crystal & symmetry & functional & remark & softest optical mode frequency at q = 0 (negative if unstable) [cm⁻¹] \\
\hline
MnAlPb & I4mm & HISS & doubtful: it relaxed to a cell whose proportions differ from the given one's by over 8% & 42.94 \\